Simulation summary

glassy In₂O₃, O atom (bonded to 4 In; 3.13 Å from the defect) at interstitial H (charge -1; as a hydroxyl; nearest metals In at 2.6 Å, In at 2.6 Å, In at 2.8 Å, In at 2.9 Å and In at 3.0 Å) by LAK on r²SCAN geometries (remark: such values missed their lab check; a learned potential made the glass; it may ionize in a larger cell; metals trap two of the electrons, and in HSE06 such forms are almost never as stable as charge +1; includes a lasting rearrangement of the glass) => quadrupole coupling C_Q of ¹⁷O -2.17 MHz
amorphous mixed oxide of indium, gallium and zinc in the atomic proportions 2:1:2, O atom (bonded to 3 In and 1 Zn; 2.74 Å from the defect) at an O vacancy (charge 0; the missing O was bonded to 2 In and 2 Zn; nearest metals Zn at 1.6 Å, Zn at 1.7 Å, In at 1.9 Å, In at 2.6 Å and Ga at 3.4 Å) by LAK on r²SCAN geometries (remark: such values missed their lab check; a learned potential made the glass) => quadrupole coupling C_Q of ¹⁷O -1.67 MHz
amorphous InGaZnO4, O atom (bonded to 3 In and 1 Zn at 1.94 to 2.20 Å), defect-free, quenched sample 5 by LAK on r²SCAN geometries (remark: such values missed their lab check; a learned potential made the glass) => quadrupole coupling C_Q of ¹⁷O -1.88 MHz
amorphous mixed oxide of indium, gallium and zinc in the atomic proportions 3:1:1, O atom (bonded to 2 In and 1 Ga at 1.84 to 2.16 Å), pristine structure from quench run 4 by LAK on r²SCAN geometries (remark: such values missed their lab check; a learned potential made the glass) => quadrupole coupling C_Q of ¹⁷O 4.44 MHz
amorphous In-Ga-Zn oxide (In:Ga:Zn = 2:3:1), O atom (bonded to 1 Ga and 3 Zn; 2.95 Å from the defect) at interstitial H (charge +1; as a hydroxyl; nearest metals Ga at 2.4 Å, In at 2.4 Å, Zn at 2.5 Å, Ga at 2.6 Å and Ga at 2.9 Å) by LAK on r²SCAN geometries (remark: such values missed their lab check; a learned potential made the glass) => quadrupole coupling C_Q of ¹⁷O -1.96 MHz
amorphous In-Zn oxide (In:Zn = 1:5), O atom (bonded to 4 Zn; 2.98 Å from the defect) at interstitial H (charge -1; as H on metal; nearest metals Zn at 1.7 Å, Zn at 1.9 Å, Zn at 2.3 Å, Zn at 2.6 Å and Zn at 3.1 Å) by DFT (r2SCAN) (remark: such values missed their lab check; a learned potential made the glass; usually not the lowest form at this charge) => quadrupole coupling C_Q of ¹⁷O 2.60 MHz, field-gradient asymmetry η 0.65
amorphous In-Ga mixed oxide with a molar In-to-Ga ratio of 3:1, O atom (bonded to 2 In and 1 Ga; 3.17 Å from the defect) at interstitial H (charge -1; as H on metal; nearest metals In at 1.9 Å, In at 2.0 Å, In at 3.2 Å, In at 3.4 Å and In at 3.5 Å) by HSE06 on r²SCAN geometries (remark: such values missed their lab check; a learned potential made the glass; usually not the lowest form at this charge) => quadrupole coupling C_Q of ¹⁷O 5.18 MHz
amorphous mixed oxide of indium, gallium and zinc in the atomic proportions 1:2:1, O atom (bonded to 2 Ga and 1 Zn at 1.85 to 1.91 Å), pristine structure from quench run 4 by r²SCAN with semicore states (remark: such values missed their lab check; a learned potential made the glass) => quadrupole coupling C_Q of ¹⁷O 5.91 MHz
amorphous In-Zn mixed oxide with a molar In-to-Zn ratio of 1:1, O atom (bonded to 1 In and 3 Zn; 2.77 Å from the defect) at an O vacancy (charge +2; the missing O was bonded to 1 In and 3 Zn; nearest metals Zn at 2.0 Å, Zn at 2.2 Å, Zn at 2.5 Å, In at 2.6 Å and Zn at 3.4 Å) by LAK on r²SCAN geometries (remark: such values missed their lab check; a learned potential made the glass) => quadrupole coupling C_Q of ¹⁷O -2.32 MHz
amorphous In-Ga mixed oxide with a molar In-to-Ga ratio of 1:1, O atom (bonded to 3 In and 1 Ga at 1.86 to 2.31 Å), pristine structure from quench run 2 by r²SCAN with semicore states (remark: such values missed their lab check; a learned potential made the glass) => quadrupole coupling C_Q of ¹⁷O -1.77 MHz
amorphous mixed oxide of indium, gallium and zinc in the atomic proportions 1:1:2, O atom (bonded to 2 In and 2 Zn; 3.41 Å from the defect) at an O vacancy (charge 0; the missing O was bonded to 2 In and 2 Zn; nearest metals Zn at 1.7 Å, In at 2.0 Å, In at 2.1 Å, Zn at 2.4 Å and In at 3.2 Å) by DFT (r2SCAN) (remark: such values missed their lab check; a learned potential made the glass) => quadrupole coupling C_Q of ¹⁷O -3.36 MHz, field-gradient asymmetry η 0.14
amorphous Ga-Zn mixed oxide with a molar Ga-to-Zn ratio of 2:1, O atom (bonded to 2 Ga and 1 Zn; 2.59 Å from the defect) at interstitial H (charge -1; as H on metal; nearest metals Ga at 1.6 Å, Ga at 1.9 Å, Ga at 2.6 Å, Zn at 2.7 Å and Zn at 3.2 Å) by DFT (r2SCAN) (remark: such values missed their lab check; a learned potential made the glass; usually not the lowest form at this charge) => quadrupole coupling C_Q of ¹⁷O 5.37 MHz, field-gradient asymmetry η 0.78
amorphous In-Ga-Zn oxide (In:Ga:Zn = 3:1:2), O atom (bonded to 2 Ga and 1 Zn; to 1 In and 2 Ga without the defect; 4.00 Å from the defect) at interstitial H (charge +1; as a hydroxyl; nearest metals Zn at 2.3 Å, Zn at 2.4 Å, In at 2.6 Å, In at 2.6 Å and In at 2.8 Å) by HSE06 on r²SCAN geometries (remark: such values missed their lab check; a learned potential made the glass) => quadrupole coupling C_Q of ¹⁷O 4.36 MHz
amorphous In-Ga-Zn oxide (In:Ga:Zn = 2:2:1), O atom (of a hydroxyl; neighbours Ga at 1.96 Å (which has 5 O), In at 2.37 Å (5 O), In at 2.40 Å (6 O); H at 0.976 Å; 0.98 Å from the defect) at interstitial H (charge +1; as a hydroxyl; nearest metals Ga at 2.4 Å, In at 2.6 Å, In at 2.7 Å, In at 3.0 Å and Ga at 3.3 Å) by DFT (r2SCAN) (remark: such values missed their lab check; a learned potential made the glass; includes a lasting rearrangement of the glass) => quadrupole coupling C_Q of ¹⁷O 5.42 MHz, field-gradient asymmetry η 0.78
amorphous mixed oxide of indium, gallium and zinc in the atomic proportions 4:2:3, O atom (bonded to 2 In and 1 Ga; 3.27 Å from the defect) at an O vacancy (charge 0; the missing O was bonded to 2 In and 1 Ga; nearest metals Ga at 1.4 Å, In at 1.8 Å, In at 2.3 Å, Zn at 2.7 Å and Zn at 3.4 Å) by HSE06 on r²SCAN geometries (remark: such values missed their lab check; a learned potential made the glass) => quadrupole coupling C_Q of ¹⁷O 5.60 MHz
amorphous mixed oxide of indium, gallium and zinc in the atomic proportions 1:1:4, O atom (bonded to 1 In and 3 Zn; 2.67 Å from the defect) (the higher in coupling of 2 such) at an O vacancy holding one H (charge -1; as H on metal; the missing O was bonded to 4 Zn; nearest metals Zn at 1.5 Å, Zn at 1.7 Å, In at 2.1 Å, Zn at 2.7 Å and Zn at 3.3 Å) by DFT (r2SCAN) (remark: such values missed their lab check; a learned potential made the glass; it may ionize in a larger cell; metals trap two of the electrons, and in HSE06 such forms are almost never as stable as charge +1) => quadrupole coupling C_Q of ¹⁷O 2.71 MHz, field-gradient asymmetry η 0.03
glassy Ga₂O₃, O atom (bonded to 3 Ga; 3.53 Å from the defect) at an O vacancy (charge +2; the missing O was bonded to 3 Ga; nearest metals Ga at 2.3 Å, Ga at 2.4 Å, Ga at 2.7 Å, Ga at 3.0 Å and Ga at 3.3 Å) by DFT (r2SCAN) (remark: such values missed their lab check; a learned potential made the glass) => quadrupole coupling C_Q of ¹⁷O 6.01 MHz, field-gradient asymmetry η 0.39
amorphous Ga-Zn mixed oxide with a molar Ga-to-Zn ratio of 1:2, O atom (bonded to 4 Zn; 2.77 Å from the defect) at an O vacancy holding two H (charge 0; as two H on metals; the missing O was bonded to 2 Ga and 1 Zn; nearest metals Ga at 1.8 Å, Zn at 2.0 Å, Zn at 2.5 Å, Zn at 2.6 Å and Zn at 3.5 Å) by DFT (r2SCAN) (remark: such values missed their lab check; a learned potential made the glass; includes a lasting rearrangement of the glass) => quadrupole coupling C_Q of ¹⁷O 2.55 MHz, field-gradient asymmetry η 0.05
amorphous mixed oxide of indium, gallium and zinc in the atomic proportions 5:1:6, O atom (bonded to 4 In; 3.06 Å from the defect) at an O vacancy holding two H (charge +2; as one H on metal and a hydroxyl; the missing O was bonded to 3 In; nearest metals In at 2.0 Å, In at 2.3 Å, In at 2.6 Å, In at 2.9 Å and In at 3.3 Å) by LAK on r²SCAN geometries (remark: such values missed their lab check; a learned potential made the glass) => quadrupole coupling C_Q of ¹⁷O -1.42 MHz
amorphous In-Ga-Zn oxide (In:Ga:Zn = 2:1:3), O atom (bonded to 1 In, 1 Ga and 2 Zn; 3.53 Å from the defect) at an O vacancy (charge +2; the missing O was bonded to 2 In and 1 Zn; nearest metals Zn at 2.1 Å, In at 2.2 Å, In at 2.3 Å, In at 3.3 Å and Zn at 3.5 Å) by LAK on r²SCAN geometries (remark: such values missed their lab check; a learned potential made the glass) => quadrupole coupling C_Q of ¹⁷O -1.21 MHz
amorphous mixed oxide of indium, gallium and zinc in the atomic proportions 1:3:2, O atom (bonded to 1 In and 2 Ga at 1.85 to 2.13 Å), pristine structure from quench run 3 by HSE06 on r²SCAN geometries (remark: such values missed their lab check; a learned potential made the glass) => quadrupole coupling C_Q of ¹⁷O 5.13 MHz
amorphous mixed oxide of indium, gallium and zinc in the atomic proportions 1:3:6, O atom (bonded to 1 Ga and 3 Zn at 1.84 to 2.35 Å), pristine structure from quench run 2 by r²SCAN with semicore states (remark: such values missed their lab check; a learned potential made the glass; the sign means little, as η is near 1) => quadrupole coupling C_Q of ¹⁷O -2.59 MHz
amorphous mixed oxide of indium, gallium and zinc in the atomic proportions 5:1:3, O atom (bonded to 3 In and 1 Zn; 3.20 Å from the defect) at an O vacancy (charge +2; the missing O was bonded to 2 In and 1 Zn; nearest metals Zn at 2.2 Å, In at 2.3 Å, In at 2.7 Å, Zn at 3.2 Å and In at 3.3 Å) by HSE06 on r²SCAN geometries (remark: such values missed their lab check; a learned potential made the glass) => quadrupole coupling C_Q of ¹⁷O 2.47 MHz